When SrRuIrSe6 [P312] is calculated with DFT-HSE06, the bulk elastic modulus is 86 GPa.
When orthorhombic iridium diboride (IrB$_{2}$) [#59] is calculated with PET-OMAD-S (machine-learned potential), the bulk elastic modulus is 292 GPa.
When tetragonal intermetallic WRh$_{2}$Al [#123] is calculated with DFT-PBEsol, the bulk elastic modulus is 262 GPa.
When hexagonal Si$_{3}$Sb$_{4}$ [#176] is calculated with PET-OMat-S (machine-learned potential), the bulk elastic modulus is 34 GPa.